DFT results

migration of the N atom from a deeper site toward the Al-terminated (110) surface of Al3Ti, subsurface (up to 2.15 Å deep) → surface, most stable site of each, for the weakest-bound N at 10.0 atoms/nm² (7/cell), others still adsorbed by r2SCAN+rVV10 on rescaled rev-vdW-DF2 geometries (remark: not checked against measurements; the layer reconstructs the surface, and other reconstructions may be lower; a whole plane shifted sideways, so it may depend on the slab's size; metastable, as a structure with a displaced host atom lies lower; the highest saddle may be that of a move along the surface; the saddle leads to a state with a displaced host atom; not the effective barrier, as the route passes a lower minimum that would trap the atom) → transition-state energy relative to the initial state, excluding zero-point energy 1.13 eV
(101)-oriented alpha-cristobalite SiO2 with a silanol number of 4.9 OH/nm2 (all single silanols), reaction O-Zr(NEtMe)3* + NH2 → O-Zr(NEtMe)2(NMeCHMe)* + NH3 (hydrogen abstraction by a radical; following O-H* + Zr(NEtMe)4 → O-Zr(NEtMe)3* + HNEtMe; the grafted Zr is bonded to one O and one OH of the surface), slab area 1.63 nm² per cell by r2SCAN+rVV10 → highest occupied level of the slab relative to the vacuum level before the reaction -4.76 eV, pre-reaction slab LUMO (vs. vacuum) -1.18 eV, highest occupied level of the slab relative to the vacuum level after the reaction and removal of any gaseous product -3.17 eV, energy of the slab's lowest unoccupied state relative to the vacuum level after reaction and removal of any gas-phase product -1.40 eV
free-standing (001) slab of monoclinic (P21/c) HfO2 with 6 cation layers, 1 Y_Hf and 1 H_i in a bare 2×1 cell of 53 Å², dopants in the first cation layer by r2SCAN+rVV10 (remark: not checked against measurements) → E_sol relative to bixbyite Y2O3 and H2O (taken up) and monoclinic HfO2 (given off) -1.836 eV per Y, change in the vacuum level difference across the slab relative to the undoped slab (surface closer to the dopants minus surface farther away) -0.65 eV
(Mg, W) co-doped layered hexagonal GaN with 25% Mg and 8.33% W on the cation sites, layers held flat, fully relaxed, single Ga32Mg12W4N48 SQS by DFT (PBEsol) (remark: not checked against measurements) → E − Ewz 239.5 meV per formula unit